Computed values

Within Boltzmann equation in the hybrid HSE06, with Nb's mass set to 180.9, B1 Nb1 O4 in No. 141 (temperature: 300, mass of: Nb, mass: 180.9) is found to have an average lattice thermal conductivity at 300 K from the Boltzmann transport equation (HSE06, mass of one element changed) of 38.45 W/(m K), a maximum directional κ<sub>lat</sub> at T = 300 K from the phonon BTE with HSE06 force constants and an artificial mass for one element of 45.68 W/(m K), a smallest principal value of the HSE06 BTE lattice thermal conductivity tensor at 300 K with the mass of one element artificially altered of 34.83 W/(m K), a HSE06 BTE anisotropy factor of κ<sub>lat</sub> (max/min over directions) at T = 300 K with the mass of one atomic species changed of 1.31, a directionally averaged lattice thermal conductivity of the isotopically pure crystal at 300 K from the Boltzmann transport equation using HSE06, with an altered atomic mass for one element of 38.60 W/(m K) and an average fractional linewidth Γ/ω at T = 300 K from the HSE06 phonon BTE with a fictitious mass for one atomic species of 0.64 %.